Simulation summary

PBE predicts that monoclinic ordered AlAs0.5P0.5 (P21/m) has a hole conductivity effective mass (directional harmonic mean) of 0.272 m₀, a VRH shear modulus G of 38.88 GPa, a Young's modulus E in the Hill approximation of 97.66 GPa, a highest Γ-point phonon frequency of the simulation cell of 414.2 cm^-1, an enthalpy of mixing ΔH_mix from the R-3m end members AlP and AlAs of 10.37 meV/atom and a νH of 0.256. WC gives tetragonal ordered Si0.5Ge2.5N4 (I-4) (remark: doubtful) a hole conductivity effective mass (directional harmonic mean) of 1.429 m₀. rev-vdW-DF2 gives a sheet of Tl2O (R-3m) (4 layers) a hole conductivity effective mass (directional harmonic mean) of 0.196 m₀. r²SCAN predicts that monoclinic ordered K1.5Na0.5Ag4S3 (Cm) has a hole conductivity effective mass (directional harmonic mean) of 0.290 m₀ and an enthalpy of mixing ΔH_mix from the C2/m end members K2Ag4S3 and Na2Ag4S3 of 7.533 meV/atom.